{"formula": "spinel SnCd2O4", "case": "neutral Cd vacancy, 28-atom cell, from the pure elements", "xc": "MACE-MPA-0+D3(BJ) (machine-learned potential)", "defect formation energy [eV]": 4.74}
{"formula": "Co2IrTa", "sg": "P4/mmm, No. 123", "case": "neutral Ir vacancy, 32-atom cell, from the pure elements", "xc": "DFT-r2SCAN", "remark": "doubtful: it includes the strain energy of another functional's geometry", "defect formation energy [eV]": 3.12}
{"formula": "VNb2TaC3", "sg": "R3m, No. 160", "case": "neutral Nb vacancy (3-fold site), 28-atom cell, from the pure elements", "xc": "PET-MAD-S 1.6 (machine-learned potential)", "defect formation energy [eV]": 4.03}
{"formula": "ScYSiO5", "sg": "C2, No. 5", "case": "neutral O vacancy (site 9 of 10), 32-atom cell, from the pure elements", "xc": "DFT-r2SCAN", "defect formation energy [eV]": 6.16}
{"formula": "zinc-blende InP", "sg": "F-43m, No. 216", "case": "neutral P antisite on the In site, 32-atom cell, In-rich", "xc": "DFT-PBE", "defect formation energy [eV]": 2.79}
{"formula": "In3Au2Sb", "sg": "R3m, No. 160", "case": "neutral Sb antisite on the Au site (next to 5 In and 3 Sb), under +2% of biaxial strain in the (0001) plane (on the ordered crystal's own axes), 24-atom cell, from the pure elements", "xc": "PET-MAD-S 1.6 (machine-learned potential)", "defect formation energy [eV]": 1.33}
{"formula": "demicheleite-(Cl) (BiSCl)", "sg": "Pnma, No. 62", "case": "neutral Cl vacancy, 24-atom cell, from the pure elements", "xc": "revPBE+D3(BJ)", "remark": "doubtful: it includes the strain energy of another functional's geometry", "defect formation energy [eV]": 3.01}
{"formula": "YAl2", "sg": "Fd-3m", "case": "neutral Y vacancy, 24-atom cell, Y-rich", "xc": "MACE-MPA-0 (machine-learned potential)", "defect formation energy [eV]": 2.37}
{"formula": "beta-Si3N4", "case": "neutral Si vacancy, 28-atom cell, N-rich", "xc": "MACE-MPA-0 (machine-learned potential)", "defect formation energy [eV]": 8.89}
{"formula": "MgZnO2", "sg": "P-4m2", "case": "neutral Mg-on-Zn antisite, 32-atom cell, from the pure elements", "xc": "PBEsol+D3(BJ)", "remark": "doubtful: it includes the strain energy of another functional's geometry", "defect formation energy [eV]": -2.46}
{"formula": "ZnMgSc4S8", "sg": "F-43m, No. 216", "case": "neutral S vacancy (next to 1 Mg and 3 Sc), 28-atom cell, from the pure elements", "xc": "PET-OMat-S+D3(BJ) (machine-learned potential)", "defect formation energy [eV]": 4.32}
{"formula": "Ti2ZrHfO8", "sg": "Pmm2, No. 25", "case": "neutral native O interstitial, 48-atom cell, from the pure elements", "xc": "MACE-MPA-0 (machine-learned potential)", "defect formation energy [eV]": 0.61}
{"formula": "Al2SrBaAs2", "sg": "Pm, No. 6", "case": "neutral Ba vacancy, 24-atom cell, from the pure elements", "xc": "PBE+D3", "remark": "doubtful", "defect formation energy [eV]": 2.82}
{"formula": "MoTiS2Se2", "sg": "P3m1, No. 156", "case": "neutral Se vacancy (next to 3 Mo), 24-atom cell, from the pure elements", "xc": "rev-vdW-DF2", "defect formation energy [eV]": 3.14}
{"formula": "AgAu", "sg": "P-6m2, No. 187", "case": "neutral Au antisite on the Ag site, 36-atom cell, Ag-rich", "xc": "DFT-PBEsol", "remark": "doubtful: it includes the strain energy of another functional's geometry", "defect formation energy [eV]": -0.02}
{"formula": "SnSi3O8", "sg": "Cmmm, No. 65", "case": "neutral O vacancy (next to 3 Si), 24-atom cell, from the pure elements", "xc": "PBEsol+D3", "remark": "doubtful: it includes the strain energy of another functional's geometry", "defect formation energy [eV]": 6.30}
{"formula": "Mo4SSe7", "sg": "P3m1", "case": "neutral H interstitial, 36-atom cell, from the pure elements", "xc": "PET-OMat-S+D3(BJ) (machine-learned potential)", "defect formation energy [eV]": 0.43}
{"formula": "Al5GaN3As3", "sg": "P3m1, No. 156", "case": "neutral N vacancy (site 2 of 3), 48-atom cell, from the pure elements", "xc": "DFT-r2SCAN", "defect formation energy [eV]": 3.56}
{"formula": "Zn4Sr3Sb4", "sg": "C2/m, No. 12", "case": "neutral Sr vacancy (17-fold site), 33-atom cell, from the pure elements", "xc": "DFT-PBEsol", "defect formation energy [eV]": 1.95}
{"formula": "Mo4Se4TeS3", "sg": "Cm, No. 8", "case": "neutral S vacancy (site 3 of 3), 24-atom cell, from the pure elements", "xc": "DFT (LDA)", "remark": "doubtful: it includes the strain energy of another functional's geometry", "defect formation energy [eV]": 3.86}
{"formula": "Sn3SiC4", "sg": "P-43m, No. 215", "case": "neutral Si vacancy, 32-atom cell, from the pure elements", "xc": "MACE-MPA-0 (machine-learned potential)", "defect formation energy [eV]": 5.56}
{"formula": "MoTiC", "sg": "P3m1, No. 156", "case": "neutral Ti antisite on the Mo site, 27-atom cell, from the pure elements", "xc": "DFT-PBE", "defect formation energy [eV]": -0.56}
{"formula": "cubic BAs", "sg": "F-43m, No. 216", "case": "neutral As antisite on the B site, 54-atom cell, B-rich", "xc": "PET-MAD-S 1.6 (machine-learned potential)", "defect formation energy [eV]": 2.25}
{"formula": "ZrN", "sg": "P63/mmc", "case": "neutral H interstitial, 36-atom cell, Zr-rich", "xc": "DFT-PBE", "defect formation energy [eV]": 0.65}
{"formula": "spinel Rh2MgO4", "case": "neutral Mg vacancy, 28-atom cell, from the pure elements", "xc": "LAK", "remark": "doubtful: it includes the strain energy of another functional's geometry", "defect formation energy [eV]": 6.18}
{"formula": "vacancy-ordered double perovskite PtCs2I6", "case": "neutral native Pt interstitial, 36-atom cell, from the pure elements", "xc": "AM05", "remark": "doubtful: it includes the strain energy of another functional's geometry", "defect formation energy [eV]": 0.59}
{"formula": "Mg2SSe", "sg": "Cm, No. 8", "case": "neutral Mg vacancy (site 6 of 6), 36-atom cell, from the pure elements", "xc": "DFT-PBEsol", "defect formation energy [eV]": 5.01}
{"formula": "BiSbSeTe2", "sg": "P1, No. 1", "case": "neutral Se vacancy (next to 2 Bi and 1 Sb), 30-atom cell, from the pure elements", "xc": "PBE+D3", "remark": "doubtful: it includes the strain energy of another functional's geometry", "defect formation energy [eV]": 1.53}
{"formula": "SnSi2", "sg": "P3m1, No. 156", "case": "neutral Sn vacancy (site 2 of 4), 36-atom cell, Sn-rich", "xc": "rSCAN", "remark": "doubtful: it includes the strain energy of another functional's geometry", "defect formation energy [eV]": 2.79}
{"formula": "AlInN2", "sg": "P3m1, No. 156", "case": "neutral In vacancy, 36-atom cell, from the pure elements", "xc": "DFT-PBEsol", "defect formation energy [eV]": 6.10}
{"formula": "Mo4WC5", "sg": "Amm2, No. 38", "case": "neutral W antisite on the Mo site (site 2 of 2), 30-atom cell, from the pure elements", "xc": "SevenNet-l3i5 (machine-learned potential)", "defect formation energy [eV]": -0.08}
{"formula": "BiSbSe3", "sg": "R3m, No. 160", "case": "neutral Bi antisite on the Sb site, under -0.5% of biaxial strain in the (0001) plane, 35-atom cell, from the pure elements", "xc": "PBEsol+D3", "remark": "doubtful: it includes the strain energy of another functional's geometry", "defect formation energy [eV]": -0.32}